{"compound": "orthorhombic RbYCdTe3", "space_group": "No. 63", "method": "r²SCAN+rVV10", "volume [Å³ per atom]": 35.1}